Compound & System & Theory & Remark & Result \\
\hline
gas-phase dissociative electron attachment e⁻ + WCp(CO) → WCp⁻ + CO & - & B2GP-PLYP-D3(BJ)//ωB97X-D3(BJ) & not checked against measurements; a ground state's spin is unsure; spin-contaminated & thermodynamic threshold energy at 0 K 1.56 eV \\
gaseous pyrrole & - & ωB97X-D3(BJ) & - & zero-point energy 2.268 eV \\
CoCp(CO)2 adsorbed on bare Ge(100), with buckled dimers (p(2×2)) & intact molecule, surface coverage 0.78 nm^-2 & r2SCAN+rVV10 & this method missed its lab check & E$_{ad}$ (negative values indicate attraction to the surface) -1.32 eV \\
aqueous [VOF$_2$(HF)$_2$(H$_2$O)]⁺ ion & dist. oct., spin mult. 1 & B3LYP-D4/C-PCM with no outer waters & - & minimum V–F bond length 1.729 Å; d$_{max}$(V–F) 1.742 Å; shortest bond length from V to HF 2.228 Å; longest bond length from V to HF 2.387 Å; length of the terminal V–oxo bond 1.542 Å; bond length R(V–OH₂) 1.959 Å \\
HCOOH* + F* -> HCOO* + HF* on Ru (0001) & - & harmonic transition-state theory on r2SCAN+rVV10//rev-vdW-DF2 & the same calculation in rev-vdW-DF2 missed its lab check on barriers; a lower minimum lies just before the saddle & log10(k$_f$/s⁻¹) at 200 °C, per site at unit coverages 13.0; log10(k$_f$/s⁻¹) at 300 °C, per site at unit coverages 13.1; log10(k$_f$/s⁻¹) at 400 °C, per site at unit coverages 13.1 \\
formation of MoO$_2$(NH)* and HCl* from MoO$_2$(HCl)(NH)* on the Mo/N-terminated (001) facet of β-phase Mo$_2$N & - & optB88-vdW//rev-vdW-DF2 & this method puts whole depositions too far uphill & reaction energy relative to isolated adsorbed species, without coadsorbate interactions -0.12 eV \\
CCH$_2$CH$_2$CCCH$_2$CHC/Ir(111) adsorption system & - & optB88-vdW//rev-vdW-DF2 & the same calculation in rev-vdW-DF2 missed its lab check & formation energy with CH$_4$(g) and H$_2$(g) as reference states 6.43 eV \\
electron-impact fragmentation of MoF$_3$Cl$_3$ gas into the cation MoF$_3$Cl$_2$⁺ and the atomic anion Cl⁻ & - & PBE0-D3(BJ)//ωB97X-D3(BJ) & not checked against measurements & thermodynamic threshold energy at 0 K 7.65 eV \\